Crystal, Case, Theory, Remark, Distance from the attacked B to the leaving O [Å], Distance from the attacked B to the molecule's attacking H [Å], Distance from the molecule's attacking H to the transferred H [Å], Distance from the leaving O to the transferred H [Å]
borosilicate glass (BSG) with 4 B atoms per 15 Si atoms (Si30B8O72 cell), "reaction B-O + H2 → B-H + H-O of one molecule with one B-O bond, at one 1.37 Å bond picked as typical, with the attacked B bonded to 3 O, and the leaving O to 1 B and 1 Si at an angle of 118° to the bond, in the product", r²SCAN+rVV10, the glass is a bond-switching model; the attacked bond doesn't fully break, 1.69, 1.18, 2.27, 0.98